{"compound": "Hg3Sn2Se5", "space_group": "#139", "method": "r2SCAN", "mass density [g/cm^3]": 8.229, "average nearest-neighbor distance ⟨d_NN⟩ [Å]": 2.898, "unit-cell edge length a [Å]": 4.130, "c [Å]": 29.20, "mean Hg-site bond distance (CN = 6) [Å]": 2.921}
{"compound": "TaW2Co", "space_group": "#225", "method": "PBEsol", "remark": "not the ground state", "mass density [g/cm^3]": 16.95, "average nearest-neighbor distance ⟨d_NN⟩ [Å]": 2.684, "unit-cell edge length a [Å]": 6.198, "mean Co-site bond distance (CN = 8) [Å]": 2.684}